First-principles data

- Yb₃InC (Pm-3m): r2SCAN CIE 1976 lightness 67, color coordinate a* 2, CIELAB yellow-blue coordinate b* 1, C*ab 3
- HfZrPd₃ (C2/m): r2SCAN interband part of Im ε(ω) at a photon energy of 3 eV 14, interband part of Im ε(ω) at a photon energy of 5 eV 12
- Cu₂SiSe₂S (Cmc2₁): r2SCAN shifted to the HSE06 gap refractive index along the a axis at 589 nm 3.29, refractive index nb at 589 nm 3.11, refractive index along the c axis at 589 nm 3.43
- CaLaTi₂O₆ (P2): r2SCAN+U net magnetization 0.00 Bohr magnetons per atom
- LaCu₂ZnGa (I-4m2): r2SCAN CIE 1976 lightness 83, color coordinate a* 2, CIELAB yellow-blue coordinate b* 8, C*ab 8
- K₇O₂BrCl₂ (I4/mmm): r2SCAN+rVV10 shifted to the HSE06 gap calculated absorption onset energy minus bandgap 0.15 eV, photon energy hν at the 10 per micron onset of direct absorption 5.83 eV, α_dir(589 nm) 0.00 per μm, η_max of an ideal 0.5 μm thick solar cell (direct transitions only) 14.3 %
- CoPd₆Cu (P4/mmm): r2SCAN m(Co) 2.34 μ_B
- GeClF₃ (P2₁): r2SCAN+rVV10 minimum Ge–F interatomic distance 1.69 Å, minimum Ge–Cl interatomic distance 2.08 Å
- Ra3Fe2O8 (R-3m): r2SCAN+U net magnetization 0.00 Bohr magnetons per atom
- La₃NiGa (C2/m): r2SCAN interband part of Im ε(ω) at a photon energy of 0.5 eV 84, interband part of Im ε(ω) at a photon energy of 0.75 eV 57, interband part of Im ε(ω) at a photon energy of 1 eV 40, interband part of Im ε(ω) at a photon energy of 1.25 eV 33, interband part of Im ε(ω) at a photon energy of 1.5 eV 30, interband part of Im ε(ω) at a photon energy of 2 eV 25
- BaVAsO₆ (P312): r2SCAN + SOC SOC-corrected r2SCAN band gap 1.76 eV
- C13H19N3O5 (P21): r2SCAN+rVV10 electron density-of-states effective mass 13 m0, Nc at room temperature 1.1e+21 cm⁻³, energy separation between the two lowest conduction bands 0.00 eV, hole effective mass mh* 4.7 m0, hole DOS mass mdh 4.3 m0, effective valence band density of states (300 K) 2.3e+20 cm⁻³